| Crystal | Space group | Case | Method | Remark | Result |
|---|---|---|---|---|---|
| Ba4As2BrI | R-3m | - | SevenNet-0 (machine-learned potential) | - | formation energy per atom -1.62 eV atom⁻¹ |
| AlO | Immm | on the lattice of GaO | DFT-HSE06 | - | calculated lowest direct bandgap 3.808 eV |
| hexagonal TiSn | P6₃/mmc, no. 194 | - | DFT-PBEsol | - | minimum optical phonon frequency ω_min at the Γ point (imaginary modes negative) 118.8 cm-1 |
| trigonal SrGe₂S₃ | P-3m1, no. 164 | - | DFT-r2SCAN | - | electron effective mass 0.26 m_e |
| tetragonal YGe₂TaO₈ | I-4, no. 82 | - | DFT-PBEsol | - | long-wavelength refractive index n∞ averaged over polarisation directions 2.228; birefringence (ne − no) -0.089 |
| cubic NaBa₄B₃N₆ | Im-3m, no. 229 | - | PET-OMat-S (machine-learned potential) | - | formation energy per atom -1.02 eV atom⁻¹ |
| tetragonal YTeBr | P4/nmm, no. 129 | - | DFT-PBEsol | - | formation energy per atom -1.61 eV atom⁻¹ |
| trigonal CsPbBiBr₆ | P312, no. 149 | in the CsPbBiCl₆ lattice | DFT-HSE06 | - | calculated lowest direct bandgap 3.828 eV |
| trigonal Ba₃SrTaNbO₉ | P3m1, no. 156 | - | N12 | doubtful: it includes the strain energy of another functional's geometry | formation energy per atom -2.91 eV atom⁻¹ |
| triclinic Cs₂RbBi₃Te₂SSe₃ | P1, no. 1 | - | PET-OMat-S (machine-learned potential) | - | volume 36.2 Å^3/atom |
| tetragonal Lu₂RuAgC | P4/mmm, no. 123 | - | DFT-r2SCAN | - | calculated density 10.56 g/cc; mean nearest-neighbour (NN) spacing 2.355 Å; unit-cell parameter a 4.820 Å; c lattice constant 3.866 Å; average distance from the Lu site to its 2 nearest neighbors 2.410 Å |
| Mg4SSe2Te | P-4m2 | - | DFT (LDA) | - | ε(0) 7.4 |
| α-WP₂ | - | +3.6% shear deformation between [100] and [010] | DFT-PBEsol | - | electron-phonon resistivity at 300 K 46.3 uOhm cm |
| tetragonal BaMg₆Al₂ | P4/mmm, no. 123 | - | PBEsol+D3(BJ) | - | formation energy per atom -0.06 eV atom⁻¹ |
| tetragonal HfZr₂Au | P4/mmm, no. 123 | - | HISS | - | volume 21.5 Å^3/atom |
| monoclinic InAl₃AsSb₃ | Cm, no. 8 | +3% (001) biaxial strain | DFT-PBEsol | doubtful: the gap is so narrow that the bands may be crossed or inverted | calculated bandgap 0.11 eV |